Calculated properties

With r2SCAN, we obtain for the (010) MoHfN2 surface (Pnma) (d_slab = 6.0 Å) an avg. NN distance rNN of 2.046 angstrom, a slab thickness between the outermost nuclei of 4.526 angstrom and a shortest interatomic distance of 2.001 angstrom.
Calculations on the (11-20) Nb2CSb surface (R-3m) (d_slab = 8.2 Å) with PET-MAD-S 1.6 (machine-learned potential) yield a surface energy γ of 1.9 J m⁻².
Calculations on a (001) film of Al4MoTi (~12 Å thick ({001} of the parent tetragonal lattice)) with rev-vdW-DF2 yield a WF of 4.4 eV.
With PBEsol, we obtain for the neutral gold vacancy (site 2 of 4) in Sn8CuAu7 (P-3m1) (48-atom supercell, referenced to the pure elements) an energy of formation of 0.9 eV.